When an N atom (bonded to 1 H at 1.03 Å and 3 Si at 1.84 to 1.90 Å; bonded to the added H; 0.8 Å into the 4H-SiC from the interface) at interstitial H (charge +1; 0.1 Å into the amorphous SiO2 from the interface) in a stack of model of the nitrided SiO2–4H-SiC(11-20) interface is calculated with PBEsol ΔSCF on HSE06 geometries (remark: atoms' shifts narrowly missed their lab check; one small model of the interface), the core-level N 1s binding energy (from the valence band maximum of 4H-SiC, calibrated to one measured line) is 399.47 eV.
When an O atom (bonded to 4 Zn; 3.13 Å from the defect) at an O vacancy holding two H (charge 0; as two H on metals; the missing O was bonded to 2 Ga and 1 Zn; nearest metals Ga at 1.8 Å, Zn at 2.0 Å, Zn at 3.0 Å, Zn at 3.1 Å and Ga at 3.2 Å) in amorphous gallium-zinc oxide (1:1 Ga:Zn) is calculated with HSE06 on r2SCAN geometries (remark: such values missed their lab check; a learned potential made the glass; includes a lasting rearrangement of the glass), the quadrupole coupling C_Q of ¹⁷O is -2.53 MHz.
We ran rev-vdW-DF2 on the band of the twist of GeH2 bonded to two Ge (one mode per cell) at the reacting site after the step Ge2H6(g) → Ge2H5* + H* (at the two atoms of one dimer (bare Ge and bare Ge)) on clean (2 × 1) Si(001) surface (2.4 nm² cell) (remark: the product may have lower forms) and found that its harmonic wavenumber is 585 cm-1.
We ran r²SCAN on a Ga atom (bonded to 4 O; 3.33 Å from the defect) at an O vacancy holding one H (charge -1; as H on metal; the missing O was bonded to 3 Ga; nearest metals Ga at 1.6 Å, Ga at 1.9 Å, Ga at 2.1 Å, Ga at 3.2 Å and Ga at 3.4 Å) in non-crystalline Ga2O3 (remark: not checked against measurements; a learned potential made the glass; metals trap two of the electrons; without the cell's charged background, about 0.2 eV higher per unit of positive charge; with the core hole its sign may differ) and found that its initial-state Ga 1s binding-energy shift (relative to its element's mean in the defect-free film) is -0.05 eV and its initial-state Ga 1s binding-energy shift (relative to the same atom without the defect) is 0.09 eV.
When the (Vac_N–Ge_Al) defect complex in aluminium nitride (AlN) (net spin 1 μB at charge +1 and 0 μB at charge 0) is calculated with HSE06 + one-dimensional multiphonon theory (remark: other routes probably dominate; such values missed their lab check badly, and real capture can be far faster), the direct multiphonon capture cross-section at 300 K (electron capture at charge +1) is 3.3e-19 cm², the direct multiphonon capture cross-section at 150 K (electron capture at charge +1) is 1.9e-19 cm², the direct multiphonon capture cross-section at 450 K (electron capture at charge +1) is 9.6e-19 cm², the direct multiphonon capture coefficient at 300 K (electron capture at charge +1) is 7.1e-12 cm³/s and the activation energy of the capture cross-section near 300 K (electron capture at charge +1) is 0.05 eV.
We ran harmonic transition-state theory on r2SCAN+rVV10//rev-vdW-DF2 on the reaction Al(Me-amd)(C2H5)* → Al(C2H5)* + Me-amd* on Al/Cu-terminated η2-CuAl(001) (axes b < c < a) (Me-amd: N,N'-dimethylacetamidinate) (remark: the same calculation in rev-vdW-DF2 missed its lab check on barriers) and found that its log10 of the forward rate constant in s⁻¹ (200 °C) is 1.4, its log10 of the forward rate constant in s⁻¹ (300 °C) is 3.6, its log10 of the forward rate constant in s⁻¹ (400 °C) is 5.1 and its log10 of the backward rate constant in s⁻¹ (300 °C, per site at unit coverages) is 7.5.
When a C atom (bonded to 2 H and 2 F) of intact adsorbed CH2F2 on amorphous HfO2 with a surface OH density of 6.7 nm⁻² (coverage 0.84 per nm²) is calculated with PBEsol ΔSCF on r2SCAN+rVV10 geometries (remark: its lab check passed, but had no case like this; one small patch, and a learned potential made the glass; less sure, as electrons probably drifted into a level that the hole pulls down), the core-level C 1s binding energy (from the vacuum level of the adsorbate-free surface, calibrated to one measured line) is 294.63 eV.
When a single Sn adatom at a close-packed step of Mo(110) is calculated with transition-state theory on RPBE with r2SCAN+rVV10's prefactor (remark: the same calculation in r2SCAN+rVV10 missed its lab check on barriers; the prefactor is assumed, and may be tenfold off), the rate per path of descending the step by exchange (25 °C) is 5.8e-05 s⁻¹, the rate per path of descending the step by exchange (100 °C) is 0.12 s⁻¹, the rate per path of descending the step by exchange (250 °C) is 750 s⁻¹ and the rate per path of descending the step by exchange (400 °C) is 94000 s⁻¹.
When the (P_In–Mg_In) defect complex in indium monophosphide (InP) (charge -1, C1 symmetry, local vibrational mode: the 4th highest of 14 found about its light atoms) is calculated with r²SCAN (remark: further local modes may be missing; may lie within the host's longitudinal optical band), the harmonic wavenumber is 353 cm-1 and the harmonic wavenumber (²⁶Mg in place of ²⁴Mg at the defect's Mg) is 349 cm-1.
When a C atom (in C5H12CuNO; bonded to 3 H and N; 2.8 Å above the adsorbate-free surface's top heavy atom) of the adsorbed product of the step O-H* + Cu(dmap)2 → O-Cu(dmap)* + Hdmap (dmap = 1-dimethylamino-2-propoxo) on hydroxylated α-cristobalite SiO2(101) (single silanols, 4.9 OH/nm²) (coverage 0.61 per nm²) is calculated with r2SCAN ΔSCF on r2SCAN+rVV10 geometries (remark: its lab check passed, but had no case like this; the product may have lower forms), the core-level C 1s binding energy (from the vacuum level of the adsorbate-free surface, calibrated to one measured line) is 292.28 eV.
We ran r²SCAN on an In atom (with a share of the trapped electrons; neighbours O at 2.04, 2.09 and 2.11 Å; nearest metal In at 2.88 Å; 1.65 Å from the defect) at an O vacancy (charge 0; the missing O was bonded to 3 In; nearest metals In at 1.6 Å, In at 1.7 Å, In at 2.0 Å and In at 3.8 Å) in amorphous In-Zn oxide (In:Zn = 5:1) (remark: such values missed their lab check, which had only other elements; a learned potential made the glass) and found that its quadrupole coupling C_Q of ¹¹⁵In is -143 MHz and its field-gradient asymmetry η is 0.20.
When an O vacancy with 2 N in place of 2 O beside it near the interface of amorphous Al2O3 on monolayer MoS2 (1.5 Å into the amorphous Al2O3 from interface 1) is calculated with HISS (remark: one site in one model; includes a wider rearrangement of the stack; the same calculation in HSE06 missed its lab check), the transition level above valence band of monolayer MoS2 (+1/0) is 1.63 eV.
When an O atom (bonded to 2 In and 2 Ga; to 2 In and 1 Ga without the defect; 3.44 Å from the defect) at interstitial H (charge +1; as a hydroxyl; nearest metals Zn at 2.3 Å, In at 2.6 Å, In at 2.6 Å, In at 2.6 Å and In at 3.0 Å) in amorphous In-Ga-Zn oxide (In:Ga:Zn = 3:1:1) is calculated with r²SCAN (remark: not checked against measurements; a learned potential made the glass; the structure isn't a minimum in HSE06; includes a lasting rearrangement of the glass; without the cell's charged background, about 0.2 eV higher per unit of positive charge; with the core hole its sign may differ), the initial-state O 1s binding-energy shift (relative to its element's mean in the defect-free film) is 0.22 eV and the initial-state O 1s binding-energy shift (relative to the same atom without the defect) is -0.31 eV.
When an ordered monolayer of the amine C6H7N (R-NH2 → RNH2*, R = phenyl) on unmodified copper (110) (3.72 molecules per nm², 1 per cell) is calculated with rev-vdW-DF2 (remark: this kind of calculation missed its lab check; such tilts were far too large), the tilt of the tails from the surface normal is 43 degrees.
When H-terminated diamond(100)-(2×1), one H per dimer atom, at an adsorbed HCl density of 3.0 per nm² (1.01 nm² cell) is calculated with r2SCAN+rVV10 (remark: a rebuilt layer, which a real surface needn't reach; from a provisional projection), the mean Cl-H ICOHP (added Cl bonded to 1 H) is -7.60 eV and the mean Cl-H bond order ICOBI (added Cl bonded to 1 H) is 0.86.
We ran r2SCAN ΔSCF on r2SCAN+rVV10 geometries on an N atom (in C10H31N5Ta, which has no bond to the surface; bonded to H, 2 C and Ta; donating an H bond to O) of reacted Ta(NMe2)5 (turned into C10H31N5Ta (with H from the slab, with no bond to the surface)) on (0001) face of beta-Si3N4 bearing 6.0 OH and 6.0 NH species per square nanometre (coverage 0.67 per nm²) (remark: not checked against measurements; the surface is metastable, as it has a lower form; other products may be lower) and found that its core-level N 1s binding-energy shift (relative to N bonded to 2 C and Ta in gaseous Ta(NMe2)5, a mean over 5 such atoms) is 2.27 eV, its initial-state part of the N 1s shift (relative to N bonded to 2 C and Ta in gaseous Ta(NMe2)5, a mean over 5 such atoms) is 2.54 eV and its final-state (screening) part of the N 1s shift (relative to N bonded to 2 C and Ta in gaseous Ta(NMe2)5, a mean over 5 such atoms) is -0.27 eV.
We ran HISS on N_O near the a-SiO2/a-InGaZnO4 interface (6.3 Å into the amorphous InGaZnO4 from interface 2) (remark: one site in one model; shallow levels aren't counted; includes a wider rearrangement of the stack; a more oxidized form may be more stable; its depth differs with its charge) and found that its stable charge with the Fermi level at the VBM of amorphous InGaZnO4 is 5 e and its stable charge with the Fermi level at the CBM of amorphous InGaZnO4 is -1 e.
When an N atom (in a molecule with no bond to the surface; bonded to H, C and Si; accepting an H bond from O) of intact adsorbed SiH2(NHtBu)2 on hydroxylated α-Al2O3(0001), with 15.3 bridging OH per nm² (coverage 0.73 per nm²) is calculated with PBEsol ΔSCF on r2SCAN+rVV10 geometries (remark: not checked against measurements), the core-level N 1s binding-energy shift (relative to N bonded to H, C and Si in gaseous SiH2(NHtBu)2) is -0.71 eV.
We ran RPBE on titanium substituting for aluminum at the Σ7 (321)[-111] symmetric tilt grain boundary in CsCl-type NiAl (one solute atom per 0.92 nm²) (remark: not checked against measurements) and found that its Rice-Wang change in the work of separation per solute atom (negative if embrittling) (solute at its most stable site on either fracture surface) is 0.07 eV.
We ran RPBE//rev-vdW-DF2 on the reaction Ni(acac)2* → Ni(CH3C(O)CHC(CH2)O)(acac)* + H* on Ni/Si-terminated NiSi(111) precovered with 3.9 CH3 per nm² (1.54 nm² cell, acac: acetylacetonate) (remark: the reactant is unbound in this method, so this means little) and found that its activation barrier from the adsorbed reactant is 1.30 eV.
When the band of the rock of CH3 bonded to Ru and Si (the 3rd highest in wavenumber of 3 such; 2 modes per cell) at the reacting site before the step SiMe3* → SiMe2* + Me* (earlier: SiMe3(NMe2) dissociates at its bond to NMe2) on Ru(0001) (clean) (1.0 nm² cell) is calculated with r2SCAN+rVV10 (remark: not checked against measurements), the infrared intensity (per cell, field normal to the surface) is 0.0 km/mol.
When cleavage along the (10-10) plane of zinc monosulfide (ZnS) [P6_3mc] (wurtzite structure, cut between atomic planes 2.20 Å apart, with Zn and S outermost on both sides) is calculated with r²SCAN, the traction (at a rigid opening of 0.15 Å) is 8.07 GPa, the traction (at a rigid opening of 0.3 Å) is 12.0 GPa, the traction (at a rigid opening of 0.45 Å) is 12.9 GPa, the traction (at a rigid opening of 0.6 Å) is 12.5 GPa, the traction (at a rigid opening of 0.8 Å) is 11.2 GPa and the traction (at a rigid opening of 1.05 Å) is 8.69 GPa.
We ran r2SCAN + Landauer transport on Mn in place of Si at the (113) twin boundary in C54-phase TiSi2 (2.79 solute atoms per nm², with a the shortest axis and c the longest) (remark: this method missed its lab check on pure metals' clean boundaries; the solute changed the boundary's structure; may not be converged) and found that its specific resistance added to the clean boundary's is 0.28 fΩ m², its specific resistance is 1.96 fΩ m², its mean electron reflection probability is 54.0 % and its Landauer conductance per area is 0.2760 ×10¹⁵ S/m².
We ran LAK on r2SCAN geometries on an O atom (bonded to 1 In, 1 Ga and 1 Zn; 3.51 Å from the defect) at an O vacancy (charge +2; the missing O was bonded to 1 In, 1 Ga and 2 Zn; nearest metals Ga at 2.0 Å, Zn at 2.1 Å, Zn at 2.5 Å, In at 2.7 Å and Ga at 3.5 Å) in amorphous In-Ga-Zn oxide (In:Ga:Zn = 1:3:2) (remark: such values missed their lab check; a learned potential made the glass; includes a lasting rearrangement of the glass) and found that its quadrupole coupling C_Q of ¹⁷O is 3.81 MHz.
When an O vacancy with added 2 F near the interface of SiO2 on Si(001) (model 3) (0.3 Å into the Si from interface 1) is calculated with TASK (remark: one site in one model; one charge is only metastable; the same calculation in HSE06 missed its lab check), the transition level above valence band of Si (+2/+1) is -0.54 eV.
When a single interstitial Mg atom in a-WO3 (charge +2, Fermi level at mid-gap, mean over cells' lowest sites) is calculated with r²SCAN (remark: not checked against measurements; a learned potential made the glass), the solution energy (against bulk Mg) is -6.88 eV and the solution energy (against a free Mg atom) is -8.59 eV.
We ran RPBE on r2SCAN geometries on silicon impurity atoms dissolved in tantalum(III) nitride (TaN) [P-62m] (rich limits set by the pure elements or spontaneous vacancies, ignoring other compounds) (remark: the same calculation in r2SCAN missed its lab check; may not be converged with the cell's size; this route is in doubt) and found that its equilibrium activation energy of diffusion by Ta vacancies, from its most stable site (Ta-rich) is 6.16 eV and its equilibrium activation energy of diffusion by Ta vacancies, from its most stable site (N-rich) is 4.19 eV.
We ran r2SCAN+rVV10 on the reaction Ge-O + HCl → Ge-Cl + H-O of one molecule with one Ge-O bond in glassy GeO2 (at one 1.74 Å bond picked for a low product, with the attacked Ge bonded to 4 O, and the leaving O to 2 Ge at an angle of 136° to the bond, with the molecule beside it, before it reacts) (remark: a learned potential made the glass) and found that its Bader charge of the attacked Ge is 2.50 e, its Bader charge of the leaving O is -1.25 e, its Bader charge of the molecule's Cl is -0.35 e and its Bader charge of the transferred H is 0.35 e.
When an In atom (neighbours O at 2.11, 2.13, 2.18, 2.20 and 2.24 Å; H at 1.90 Å; nearest metal Zn at 2.84 Å; 1.9 Å from the defect) at two interstitial H from a split H2 (charge 0; as one H on metal and a hydroxyl; the metals nearest to either H are In at 1.9 Å, Zn at 2.4 Å, Zn at 2.4 Å, Zn at 2.5 Å and Zn at 2.5 Å) in amorphous In-Ga-Zn-O (In:Ga:Zn = 2:1:2) is calculated with LAK on r2SCAN geometries (remark: such values missed their lab check, which had only other elements; a learned potential made the glass), the quadrupole coupling C_Q of ¹¹⁵In is 156 MHz and the field-gradient asymmetry η is 0.34.
When the gas-phase protolysis W(NH2)3Cl3 + NH3 → W(NH2)4Cl2 + HCl is calculated with transition-state theory with Eckart tunneling on ωB97M-V//ωB97X-D3(BJ) (ωB97X-V for some structures) (remark: this method missed its lab check on rates), the log10 of the rate constant in cm³ molecule⁻¹ s⁻¹ (100 °C, high-pressure limit) is -17.0, the log10 of the rate constant in cm³ molecule⁻¹ s⁻¹ (200 °C, high-pressure limit) is -16.1, the log10 of the rate constant in cm³ molecule⁻¹ s⁻¹ (300 °C, high-pressure limit) is -15.6 and the log10 of the rate constant in cm³ molecule⁻¹ s⁻¹ (400 °C, high-pressure limit) is -15.2.
When an O atom (bonded to 4 Zn; 3.05 Å from the defect) at an O vacancy (charge +2; the missing O was bonded to 4 Zn; nearest metals Zn at 2.2 Å, Zn at 2.2 Å, Zn at 2.3 Å, Zn at 2.6 Å and In at 2.9 Å) in amorphous indium-zinc oxide (1:5 In:Zn) is calculated with r²SCAN (remark: not checked against measurements; a learned potential made the glass; without the cell's charged background, about 0.2 eV higher per unit of positive charge; with the core hole its sign may differ), the initial-state O 1s binding-energy shift (relative to its element's mean in the defect-free film) is -0.09 eV and the initial-state O 1s binding-energy shift (relative to the same atom without the defect) is 0.26 eV.
We ran HSE06 on the (Si_Hf–Si_Hf) defect complex in hafnium(IV) silicate (HfSiO4) [I4_1/amd] (charge +1, spin 1/2, about C1 symmetry, nucleus: Si with 4 O at 1.61 to 1.70 Å, 1.7 Å from the atom with the most spin) and found that its net spin on the atom (in its Voronoi cell) is -0.004 electrons, its net s spin on the atom (in its PAW sphere) is -0.004 electrons, its net p spin on the atom (in its PAW sphere) is -0.009 electrons and its net d spin on the atom (in its PAW sphere) is 0.003 electrons.